Computed values

Compound	Case	Method	net Bader charge on the reacting La atom at the saddle point [e]	net Bader charge on the reacting F atom at the saddle point [e]	net Bader charge on the reacting Sn atom at the saddle point [e]	net Bader charge on the reacting Cl atom at the saddle point [e]
(0001) LaF₃	ligand transfer F* + SnCl4 → Cl* + SnFCl3, which hands Cl to a top La atom (originally bonded to 9 F), cell area 1.33 nm²	r2SCAN+rVV10	2.33	-0.80	2.35	-0.69